Simulation summary

Calculations on Bi4Sb4Se6Te5S (Pm) with PBE+D3(BJ) yield an enthalpy of mixing ΔH_mix from the R3m end members Bi2Sb2Se3Te3 and Bi2Sb2Se3S3 of -3.024 meV/atom.